DFT results

compound & symmetry & system & functional & remark & result \\
\hline
bare Ru(0001) surface & - & reaction [C6H17N2Si]* + HfCp2Cl2 → Cl* + [C6H17N2Si]Hf(C5H5)2Cl* (HfCp2Cl2 = dichlorobis(cyclopentadienyl)hafnium) at a full inhibitor layer of bis(dimethylamino)dimethylsilane (bound by SiMe2(NMe2)2 → SiC6H17N2* + ½ H2; 1.9 per nm²), 1.57 nm² cell & r2SCAN+rVV10 & not checked against measurements; from a constrained structure, not a true saddle; the true top may be higher & TS energy relative to separated reactants 1.41 eV; E$_{TS}$ − E$_{IS}$, with the adsorbed state as initial state (IS) 2.06 eV \\
SiO$_2$ & - & PKA on the O sublattice, α-quartz structure, bonded to 2 Si, 180-atom cell at 0 K, kicked about 3° off [11-20], 22° from pointing at a bonded neighbour, on a line that passes 0.3 Å from the O atom 4.9 Å ahead & r2SCAN molecular dynamics & this method missed its lab check in oxides; from the kinematics of one head-on collision with a free atom & minimum xenon ion kinetic energy to reach the recoil threshold for any stable defect 96.6 eV; minimum incident electron energy to transfer the threshold displacement energy (any surviving defect) 224 keV \\
amorphous Al$_2$O$_3$ with 7.2×10¹⁴ OH/cm² & - & reaction Mo(CO)6 → Mo(CO)5* + CO at a full inhibitor layer of bis(dimethylamino)dimethylsilane (bound by SiMe2(NMe2)2 + H* → SiC4H12N* + C2H7N; 1.8 per nm²), 1.11 nm² cell & HSE06-D3(BJ)//r2SCAN+rVV10 & not checked against measurements; one patch of a glass that a learned potential made; the slab has a lower form & TS energy relative to separated reactants 0.98 eV; E$_{TS}$ − E$_{IS}$, with the adsorbed state as initial state (IS) 1.57 eV; energy of the adsorbed products relative to the separated reactants 0.33 eV; E(separated products) − E(separated reactants) 0.58 eV \\
porous organosilicate glass (SiCOH) with two methyl groups to three Si (modelled as Si27C18O45H54) & - & reaction Si-CH3 + HCl → Si-Cl + CH4 of one molecule with one Si-CH3 bond, at one 1.84 Å bond picked as typical, with the attacked Si bonded to 3 O and 1 C, and the leaving C to 3 H and 1 Si at angles of 111°, 111° and 112° to the bond, with the molecule beside it, before it reacts & r2SCAN+rVV10 & the glass is a bond-switching model & distance of the departing carbon atom from the attacked silicon atom 1.84 Å; distance between the attacked Si and the Cl of the molecule 4.72 Å; Cl–H distance (Cl from the molecule, H the transferred atom) 1.30 Å; C···H distance (leaving atom to transferred atom) 3.72 Å \\
N at the Σ3 (112)[1-10] symmetric tilt grain boundary in fcc Cu & - & one solute atom per 0.63 nm² & DFT-PBEsol & the same calculation in r2SCAN missed its lab check & impurity segregation energy at the preferred site with respect to an interstitial position in bulk Cu (negative = exothermic) -0.37 eV \\
rutile cell of 16 TiO$_2$ formula units with 2 Ti replaced with Al and 1 O atom removed & - & lowest arrangement found, (110) film at -1% biaxial strain, space group Fmm2, the ideal rutile cell's axes a ≤ b, single domain at 0 K and fixed strain & DFT (LDA) & the same calculation in r2SCAN+rVV10 missed its lab check; the rutile cell can't hold a distortion that may lower it; functionals disagree on how polar it is; for one orientation of the dopants; the cell is polar, so this may be a frozen ferroelectric's response; r2SCAN+rVV10 missed a lab check of how strain shifts anatase's soft mode; undoped rutile TiO2 comes out much too soft & out-of-plane induced polarization at 1 MV/cm (softer sense) 13.08 μC/cm²; electrostatic energy density stored at 1 MV/cm in the dielectrically softer direction along the film normal 5.82 J/cm³ \\
non-crystalline InGaZnO$_4$ & - & Ga atom (neighbours O at 1.83, 1.86, 1.87 and 2.16 Å; nearest metal Zn at 2.70 Å; 1.83 Å from the defect) at an O vacancy (charge +1; the missing O was bonded to 1 Ga and 2 Zn; nearest metals Zn at 1.8 Å, Ga at 1.8 Å, Zn at 2.3 Å, Zn at 2.6 Å and Zn at 3.2 Å) & DFT-r2SCAN & a learned potential made the glass; it may ionize in a larger cell; this form is never the stable one in HSE06 & s-orbital spin population in the atom's PAW sphere 0.039 electrons; p-projected spin density integrated over the atomic PAW sphere 0.048 electrons; local d spin magnetization in the PAW sphere 0.011 electrons \\
bare Mo(110) & - & reaction Mo(cht)(CO)3 → Mo(cht)(CO)2* + CO* (Mo(cht)(CO)3 = tricarbonyl(cycloheptatriene)molybdenum), 1.12 nm² cell & r2SCAN+rVV10 & - & d$_{TS}$(Mo–C) of the bond cleaved in the reaction 2.58 Å; lower limit on the imaginary-mode wavenumber at the TS 64 cm^-1; zero-point correction to the TS energy referenced to the separated reactants -0.13 eV \\
[Ru(CH$_3$N$_5$)(OH)$_2$(H$_2$O)$_3$]⁺ dissolved in water & - & octahedral, doublet, ligand bound by 1 ring N, protonated at ring N; ligand, in any protonation state: 5-aminotetrazolate & ωB97M-V/SMD//B3LYP-D4 with 12 explicit outer waters & - & combined IAO charge of all outer-sphere H2O molecules 0.25 e \\
gas-phase dissociative ionization e⁻ + Si(NMe2)(OMe) → Si(NMe2) + OCH3⁺ (rearranged) + 2 e⁻ & - & - & B2GP-PLYP-D3(BJ)//ωB97X-D3(BJ) & not checked against measurements & E$_{th}$ (thermochemical, 0 K) 11.73 eV \\
diamond cubic Si & Fd$\bar{3}$m & defect pair of a substitutional Au impurity and the H interstitial, charge +1, spin 1/2, about C1 symmetry, nucleus: Si with 4 Si at 2.35 to 2.36 Å, 3.78 Å from the atom with the most spin & r2SCAN on HSE06 geometries & the isotropic part lacks core polarization & ²⁹Si isotropic hyperfine coupling constant -17.8 MHz; anisotropic ²⁹Si hyperfine constant b (A∥ = a + 2b) -4.28 MHz \\
Al$_3$Zr & I4/mmm & 0.2 at.% excess Al, D023 structure & RPBE + transition-state theory with r2SCAN vibrations & the same calculation in r2SCAN missed its lab check on diffusion in compounds; a lower path may exist & activation energy for net-transport (non-tracer) diffusion of Al in the basal plane at 300 °C 2.45 eV; log10[D_Al (cm² s⁻¹)] for net mass transport, not tracer diffusion, at 100 °C, ⊥ c -34.6; log10[D_Al (cm² s⁻¹)] for net mass transport, not tracer diffusion, at 300 °C, ⊥ c -23.1; log10[D_Al (cm² s⁻¹)] for net mass transport, not tracer diffusion, at 400 °C, ⊥ c -19.9 \\